Simulation summary

According to DFT-r2SCAN, interstitial O at the coincidence interface of tetragonal MoSi2(110) with β-Si3N4(0001) (one solute per 0.53 nm² of interface, lattice-matched at 3:1 surface cells with a 29.9° twist, mismatch strain of 3.1% and 2.8% taken up by Si₃N₄) (remark: not checked against measurements; an idealized interface, with no sites tried inside the Si3N4; the fracture surfaces are metastable; holds only for this coverage, as the guest rebuilds the face; includes a transfer of charge that parted faces wouldn't have) has a ΔEFS of an interstitial solute, bulk MoSi₂ site to Si₃N₄ fracture surface (negative if bound) of -2.31 eV.